Computed values

Calculations on InGa3Al in C2/m with r2SCAN yield a nearest neighbours (Ga–Al) of 2.57 Å, a nearest neighbours (Ga–Ga) of 2.58 Å and a nearest neighbours (In–In) of 3.07 Å.
With r2SCAN+rVV10, we obtain for Sr2MnAlSe5 in No. 36 a nearest neighbours (Al–Se) of 2.32 Å, a nearest neighbours (Mn–Se) of 2.53 Å and a nearest neighbours (Sr–Se) of 3.05 Å.
Calculations on ZrFe3Co3Ga6 in P-1 with r2SCAN yield a nearest neighbours (Fe–Co) of 2.46 Å, a nearest neighbours (Co–Co) of 2.48 Å, a nearest neighbours (Co–Ga) of 2.50 Å and a nearest neighbours (Zr–Ga) of 2.85 Å.
With r2SCAN, we obtain for Er(IO3)3 in No. 14 a nearest neighbours (I–O) of 1.80 Å and a nearest neighbours (Er–O) of 2.24 Å.
Calculations on RhIr2 in No. 164 with r2SCAN yield a nearest neighbours (Ir–Ir) of 2.70 Å and a nearest neighbours (Rh–Rh) of 2.71 Å.
With r2SCAN, we obtain for ZrFeRu2C in P4/mmm a nearest neighbours (Fe–C) of 1.95 Å, a nearest neighbours (Ru–C) of 2.04 Å and a nearest neighbours (Zr–Ru) of 2.82 Å.
With r2SCAN+rVV10, we obtain for Cs2KAg2Br7 in No. 139 a nearest neighbours (Ag–Br) of 2.64 Å, a nearest neighbours (Cs–Br) of 3.58 Å and a nearest neighbours (K–Br) of 3.62 Å.
With r2SCAN+rVV10, we obtain for LiInPaBr6 in No. 163 a nearest neighbours (Li–Br) of 2.75 Å, a nearest neighbours (Pa–Br) of 2.81 Å and a nearest neighbours (In–Br) of 3.21 Å.